Simulation summary

## Ge3Sn4C3 (space group R3m), at 2.5 GPa
PBEsol results
mean density of states in a window of roughly ±0.2 eV centred on EF: 0.293 states/eV per atom

## SrCuSe2 (space group P4/mmm)
SevenNet-0 (machine-learned potential) results
elastic stiffness c44: 14.11 GPa
Poisson's ratio (Voigt–Reuss–Hill average): 0.390
polycrystalline longitudinal sound velocity: 3.427 km/s
transverse sound velocity vt of the polycrystalline aggregate: 1.457 km/s
Debye temperature from elastic constants: 166.7 K

## PtCo5Al6 (space group Cmmm)
PBEsol results
V/N: 11.8 Å^3/atom

## Sb4SSeTe4 (space group R3m)
TM results
remark: doubtful: the gap is so narrow that the bands may be crossed or inverted
calculated bandgap energy: 0.13 eV